Simulation summary

crystal  space group  method  enthalpy of formation [eV/atom]
K3Mo2O8  C2/m, monoclinic  r2SCAN+U  -2.0
TaPtAl  F-43m, cubic  DFT-r2SCAN  -0.8